First-principles data

Formula & System & Functional & Remark & Result \\
\hline
two-atom system of uncharged Ca and Os in free space & lowest electronic state found, head-on collision, by centre-of-mass energy & scalar-relativistic CCSD(T) & not checked against measurements; lacks spin-orbit coupling, which matters here & distance of closest approach r$_{0}$ at E = 3 eV 1.755 Å; distance of closest approach r$_{0}$ at E = 10 eV 1.535 Å; distance of closest approach r$_{0}$ at E = 30 eV 1.321 Å; distance of closest approach r$_{0}$ at E = 100 eV 1.069 Å \\
two-atom system of uncharged Ba and Os in free space & lowest electronic state found, head-on collision, by centre-of-mass energy & scalar-relativistic ωB97M-V & not checked against measurements; lacks spin-orbit coupling, which matters here & distance of closest approach r$_{0}$ at E = 1 eV 1.946 Å; distance of closest approach r$_{0}$ at E = 3 eV 1.857 Å; distance of closest approach r$_{0}$ at E = 10 eV 1.694 Å; distance of closest approach r$_{0}$ at E = 30 eV 1.500 Å; distance of closest approach r$_{0}$ at E = 100 eV 1.253 Å \\
two-atom system of uncharged Cr and Pt in free space & lowest electronic state found, head-on collision, by centre-of-mass energy & scalar-relativistic r²SCAN & not checked against measurements; lacks spin-orbit coupling, which matters here & distance of closest approach r$_{0}$ at E = 1 eV 1.720 Å; distance of closest approach r$_{0}$ at E = 3 eV 1.649 Å; distance of closest approach r$_{0}$ at E = 10 eV 1.502 Å; distance of closest approach r$_{0}$ at E = 30 eV 1.311 Å; distance of closest approach r$_{0}$ at E = 100 eV 1.073 Å \\
two-atom system of uncharged N and P in free space & lowest electronic state found, head-on collision, by centre-of-mass energy & scalar-relativistic MP2 & not checked against measurements & distance of closest approach r$_{0}$ at E = 1 eV 1.155 Å; distance of closest approach r$_{0}$ at E = 3 eV 1.126 Å; distance of closest approach r$_{0}$ at E = 10 eV 1.050 Å; distance of closest approach r$_{0}$ at E = 30 eV 0.926 Å; distance of closest approach r$_{0}$ at E = 100 eV 0.723 Å; distance of closest approach r$_{0}$ at E = 300 eV 0.4933 Å \\
two-atom system of uncharged Kr and Tc in free space & lowest electronic state found, head-on collision, by centre-of-mass energy & scalar-relativistic LDA & not checked against measurements & distance of closest approach r$_{0}$ at E = 1000 eV 0.642 Å; distance of closest approach r$_{0}$ at E = 3000 eV 0.4616 Å \\
two-atom system of uncharged In and Os in free space & lowest electronic state found, head-on collision, by centre-of-mass energy & scalar-relativistic MP2 & not checked against measurements; lacks spin-orbit coupling, which matters here & distance of closest approach r$_{0}$ at E = 10 eV 1.755 Å; distance of closest approach r$_{0}$ at E = 100 eV 1.242 Å \\
two-atom system of uncharged Br and Hg in free space & lowest electronic state found, head-on collision, by centre-of-mass energy & scalar-relativistic Hartree-Fock & not checked against measurements & distance of closest approach r$_{0}$ at E = 1 eV 2.105 Å; distance of closest approach r$_{0}$ at E = 3 eV 1.959 Å; distance of closest approach r$_{0}$ at E = 10 eV 1.731 Å; distance of closest approach r$_{0}$ at E = 30 eV 1.481 Å; distance of closest approach r$_{0}$ at E = 100 eV 1.196 Å; distance of closest approach r$_{0}$ at E = 300 eV 0.953 Å \\
two-atom system of uncharged W and Tl in free space & lowest electronic state found, head-on collision, by centre-of-mass energy & scalar-relativistic PBE0 & not checked against measurements; lacks spin-orbit coupling, which matters here & distance of closest approach r$_{0}$ at E = 1 eV 2.213 Å; distance of closest approach r$_{0}$ at E = 3 eV 2.078 Å; distance of closest approach r$_{0}$ at E = 10 eV 1.840 Å; distance of closest approach r$_{0}$ at E = 30 eV 1.580 Å; distance of closest approach r$_{0}$ at E = 100 eV 1.283 Å \\